DFT results

Calculations on a Ga atom (with a share of the trapped electrons; neighbours O at 1.85, 1.90 and 1.92 Å; nearest metal Ga at 2.45 Å; 1.62 Å from the defect) at an O vacancy with one H 2.1 Å away (charge -1; as H on metal; the missing O was bonded to 3 Ga; the metals nearest to the vacant site are Ga at 1.5 Å, Ga at 1.6 Å, Ga at 2.1 Å, Ga at 3.2 Å and Zn at 3.3 Å) in amorphous Ga-Zn-O with Ga:Zn = 5:1 with HSE06 on r2SCAN geometries (remark: such values missed their lab check; a learned potential made the glass; metals trap two of the electrons) yield a quadrupole coupling C_Q of ⁷¹Ga of -23.3 MHz and a field-gradient asymmetry η of 0.72.
With HSE06 on r2SCAN geometries, we obtain for a Ga atom (bonded to 4 O; 3.70 Å from the defect) at an O vacancy (charge +2; the missing O was bonded to 2 In and 1 Ga; nearest metals Ga at 2.1 Å, In at 2.2 Å, In at 2.4 Å, Ga at 2.9 Å and Ga at 3.4 Å) in amorphous In-Ga-O with In:Ga = 1:2 (remark: such values missed their lab check; a learned potential made the glass; the sign means little, as η is near 1) a quadrupole coupling C_Q of ⁷¹Ga of -16.0 MHz.
Calculations on a Ga atom (bonded to 4 O at 1.80 to 1.92 Å) in amorphous In-Ga-Zn oxide (In:Ga:Zn = 1:4:1) (defect-free, quenched sample 4) with r2SCAN meta-GGA (remark: such values missed their lab check; a learned potential made the glass) yield a quadrupole coupling C_Q of ⁷¹Ga of -19.2 MHz and a field-gradient asymmetry η of 0.75.
With HSE06 on r2SCAN geometries, we obtain for a Ga atom (bonded to 5 O; 3.75 Å from the defect) at interstitial H (charge -1; as a hydroxyl; nearest metals Ga at 2.2 Å, Ga at 2.4 Å, In at 2.7 Å, In at 3.0 Å and Ga at 3.2 Å) in amorphous In-Ga-O with In:Ga = 1:5 (remark: such values missed their lab check; a learned potential made the glass; metals trap two of the electrons, and in HSE06 such forms are almost never as stable as charge +1; includes a lasting rearrangement of the glass) a quadrupole coupling C_Q of ⁷¹Ga of 18.3 MHz.
With LAK on r2SCAN geometries, we obtain for a Ga atom (bonded to 4 O; 3.67 Å from the defect) at interstitial H (charge +1; as a hydroxyl; nearest metals Zn at 2.4 Å, Ga at 2.5 Å, Ga at 2.8 Å, Ga at 2.8 Å and Ga at 2.9 Å) in amorphous Ga-Zn-O with Ga:Zn = 2:1 (remark: such values missed their lab check; a learned potential made the glass; includes a lasting rearrangement of the glass) a quadrupole coupling C_Q of ⁷¹Ga of -11.7 MHz.